First-principles data

We ran r²SCAN on Ti3Mo3Al2C4 (space group #156) (at a pressure of 5 GPa) and found that its unit-cell edge length a is 3.008 Å, its length of lattice vector c is 18.51 Å, its density ρ is 6.107 g/cm³, its mean nearest-neighbour distance is 2.206 Å, its shortest C–neighbor distance in the first coordination shell is 2.062 Å and its maximum distance from C to its first-shell neighbors is 2.206 Å.